r2SCAN + spin-orbit coupling run on Ge3SiTe4 [Pmn21] finished: valence-band spin splitting Δv = 110 meV, conduction-band spin splitting = 10 meV
r2SCAN run on Ag2AuAsS4 [I-4, #82] finished: electric field gradient Vzz at As = 0.39 ×10²¹ V/m², As quadrupolar asymmetry parameter ηQ = 0.00, magnitude of e²qQ/h at the As site = 2.94 MHz, maximum arsenic nuclear quadrupole resonance (NQR) frequency = 1.47 MHz, electric field gradient Vzz at S = 19.1 ×10²¹ V/m², S quadrupolar asymmetry parameter ηQ = 0.20
r2SCAN run on Sr6Sb2O11 [P1] finished: mh* (9° from a) = 2.2 m_e, mh* (10° from b*) = 5.9 m_e
r2SCAN run on La3Cu2Zn [P4/mmm] finished: hyperbolic window width = 0.00 eV, mean imaginary part of the interband dielectric function from 800 to 2500 nm = 27